| compound | symmetry | case | method | result | expt. |
|---|---|---|---|---|---|
| Sn2GaAu2 | Cmc21 | (010) facet, 13.0 Å slab | vdW-DF-cx | work function Φ 4.11 eV | - |
| Sc5RuAl4 | P4/mmm | (110) surface, 7.0 Å film | DFT-LDA | work function Φ 3.73 eV | - |
| Rh7Sc3P4 | C2/m | neutral missing rhodium atom (site 2 of 4), 28-atom supercell | HSE06 hybrid DFT | density of states N(E) averaged over approximately EF ± 0.4 eV 0.367 states/eV per atom | - |
| NbTiSc2Ge2 | P-4m2 | scandium-site yttrium, sublattice concentration 1/8 | DFT (PBEsol) | ΔE_sub 0.18 eV | - |
| Co2HfSi2 | I4/mmm | Ir substituting for Hf, 20% Ir | r2SCAN meta-GGA | density of states N(E) averaged over approximately EF ± 0.4 eV 0.500 states/eV per atom | - |
| Ta2BaO6 | C2/m | tantalum-site niobium, sublattice concentration 1/12 | HSE06 hybrid DFT | calculated largest energy gap near the Fermi level 5.495 eV; calculated E_LUMO − E_HOMO 5.495 eV | undoped Ta2BaO6 (orthorhombic): band gap 4.1 eV |
| Cd6S2SeTe3 | Cm | - | OFR2 | hole effective mass (harmonic mean over directions) 0.205 mₑ | - |
| Ge4Si9C | Cm | - | PET-OMat-S (machine-learned potential) | Voigt–Reuss–Hill shear modulus 57.45 GPa; aggregate Young's modulus Y (VRH) 140.3 GPa; ν_VRH 0.221; hardness (Vickers, empirical estimate) 8.675 GPa; aggregate compressional wave velocity VP 6.872 km s⁻¹; isotropic aggregate VS 4.114 km s⁻¹ | - |